Task: estimate the RPBE on r²SCAN+rVV10 geometries result for ferroelectric t-PbZr<sub>0.5</sub>Ti<sub>0.5</sub>O<sub>3</sub>(001) (P4mm) between (001)-oriented platinum plates with no voltage across them (16 cation planes thick, ending in (Zr,Ti)O2 below and PbO above, ordered alloy, fcc Pt strained to fit the film, abrupt single-domain model) (remark: not checked against measurements).
Answer: ΔΦ<sub>Bn</sub> (mean of top and bottom interfaces, up minus down polarization) -0.12 eV and energy per unit area for upward polarization relative to downward -1.17 J/m²